{"compound": "SnSSe", "space_group": "Imma", "system": "(110) facet, 10.6 Å thick", "method": "DFT-PBEsol", "ionization potential [eV]": 5.82}
{"compound": "W2S3Se", "space_group": "Cm", "system": "sheet, 2 layers", "method": "HSE06@PBE", "remark": "doubtful", "ionization potential [eV]": 5.29}
{"compound": "Al3PSb2", "space_group": "I-4m2", "system": "Ge substituting for P, 1 in 5", "method": "DFT-PBEsol", "lattice constant a [Å]": 4.213, "lattice constant c [Å]": 17.79, "mean distance from the doped site to its 4 nearest neighbours [Å]": 2.516, "change in volume per atom [%]": 0.913}
{"compound": "ZrSSe", "space_group": "P3m1", "system": "sheet, 1 layer", "method": "optB88-vdW", "remark": "doubtful", "ionization potential [eV]": 5.91}
{"compound": "SnSO₄", "space_group": "Pnma", "system": "freestanding sheet, 2-layer-thick film", "method": "HSE06@PBE", "computed smallest direct gap [eV]": 5.039}
{"compound": "Hf3Se5S", "system": "sheet", "method": "optB88-vdW", "ionization potential [eV]": 5.91}
{"compound": "2H-GaAs", "system": "(101̄0) facet, 3.4 Å thick", "method": "DFT-PBEsol", "surface energy [J/m²]": 0.53, "experimental value": "GaAs (F-43m): surface energy = 0.87 J/m² ((110) face, fracture energy, fracture experiments)"}
{"compound": "ZrMoN2", "space_group": "P-6m2", "system": "(11-20) surface, 7.4 Å film", "method": "DFT-PBEsol", "density of states within about 0.2 eV of the Fermi level [states/eV per atom]": 0.715}
{"compound": "MgZnO₂", "space_group": "I4₁/amd", "system": "(001) facet, 6.4 Å thick", "method": "DFT (LDA)", "ionization potential [eV]": 4.85}
{"compound": "SiGeO4", "space_group": "Cmmm", "system": "Ga substituting for Ge, 1 in 4", "method": "DFT-PBEsol", "remark": "doubtful: it includes the strain energy of another functional's geometry", "substitution energy [eV]": 0.77}
{"compound": "Co2GeSi", "space_group": "P21", "system": "(001) surface, 13.5 Å film", "method": "LAK", "remark": "doubtful: it includes the strain energy of another functional's geometry", "surface energy [J/m²]": 1.74}
{"compound": "Al₂AsP", "space_group": "P4̄m2", "system": "Se incorporated on the P sublattice, on 1 of 8 sublattice sites", "method": "DFT-PBE", "remark": "doubtful: it includes the strain energy of another functional's geometry", "substitution energy [eV]": 0.74}
{"compound": "CoCuSi₂", "space_group": "Pmn2₁", "system": "(010) facet, 10.4 Å thick", "method": "rSCAN", "work function [eV]": 4.86}
{"compound": "Ga₂SeS", "system": "neutral Ga vacancy (next to 1 Ga, 1 S and 2 Se) in a sheet, 36-atom supercell, elemental reference states", "method": "DFT-PBE", "defect formation energy [eV]": 2.92}
{"compound": "HfMoN₂", "space_group": "Pnnm", "system": "(100) facet, 10.1 Å thick", "method": "PET-OMAD-S (machine-learned potential)", "surface energy [J/m²]": 2.08}
{"compound": "GaAl5As2P4", "space_group": "Cm", "method": "PET-OMat-S (machine-learned potential)", "bulk modulus [GPa]": 91}
{"compound": "SnSiGe₂O₈", "space_group": "P1̄", "method": "DFT-PBEsol", "mean electronic relative permittivity": 4.242, "long-wavelength refractive index (mean over directions)": 2.060}
{"compound": "ZrNbCN", "space_group": "R3m", "system": "(112̄0) facet, 4.8 Å thick", "method": "rev-vdW-DF2", "work function [eV]": 3.81}
{"compound": "MoRuN₂", "space_group": "P6₃/mmc", "method": "DFT-PBEsol", "volume [Å³ per atom]": 9.7}
{"compound": "CaMg9Co2", "space_group": "P6/mmm", "method": "DFT-PBEsol", "lattice constant a [Å]": 8.785, "lattice constant c [Å]": 3.955, "density [g/cm³]": 2.367, "mean distance to the nearest neighbour [Å]": 2.716, "mean distance from Co to its 9 nearest neighbours [Å]": 2.635}
{"compound": "HfTi2N3", "space_group": "I4/mmm", "method": "DFT-PBE", "density of states within about 0.4 eV of the Fermi level [states/eV per atom]": 0.396}
{"compound": "Ag₂CuSn", "space_group": "Pmn2₁", "method": "MACE-MPA-0 (machine-learned potential)", "volume [Å³ per atom]": 17.8}
{"compound": "Cd₄S₂TeSe", "space_group": "I4̄2m", "method": "DFT-PBEsol", "bulk modulus [GPa]": 53}
{"compound": "monoclinic HfO₂", "space_group": "P2₁/c", "system": "(001) facet, 13.2 Å thick", "method": "SevenNet-l3i5 (machine-learned potential)", "surface energy [J/m²]": 1.34}